First-principles data

Within DFT-r2SCAN, NbAl3 [I4/mmm] (D022 structure, in biaxial tension in (110), equal strains in the plane, free along its normal) (remark: past the first instability in r2SCAN) is found to have a strain energy (at 14% biaxial strain) of 461.3 meV/atom, a strain energy (at 16% biaxial strain) of 569.6 meV/atom, a strain energy (at 18% biaxial strain) of 681.3 meV/atom, a strain energy (at 20% biaxial strain) of 794.9 meV/atom, a strain energy (at 22% biaxial strain) of 908.8 meV/atom and a strain energy (at 24% biaxial strain) of 1022.3 meV/atom.
Within DFT-r2SCAN, Si2N2O [Cmc21] (sinoite structure, axes c < b < a, in tension along [010], other stresses relaxed) is found to have a strain energy (at 1% tensile strain) of 0.8 meV/atom, a strain energy (at 2.5% tensile strain) of 5.3 meV/atom, a strain energy (at 5% tensile strain) of 21.5 meV/atom, a strain energy (at 7.5% tensile strain) of 48.6 meV/atom, a strain energy (at 10% tensile strain) of 86.2 meV/atom and a strain energy (at 12.5% tensile strain) of 133.4 meV/atom.